Simulation summary

r2SCAN+rVV10 predicts that wurtzite AlN containing 4.17 at.% boron relative to total cations ((0001) epitaxial film, +2% biaxial strain, alloy modeled by one Al46B2N48 SQS) has a density of 3.204 g/cm³, an effective polar phonon frequency (perpendicular to c) of 633 cm-1 and an effective polar phonon frequency (along c) of 602 cm-1.